{"compound": "gallium(III) telluride (Ga2Te3)", "space_group": "Cc", "method": "PBE0@PBE", "remark": "doubtful: the k-points may have missed a band edge, or a crossing of bands", "calculated bandgap [eV]": 1.90, "lab value": "Ga2Te3 (sphalerite, F-43m): band gap = 1.35 eV (298 K)"}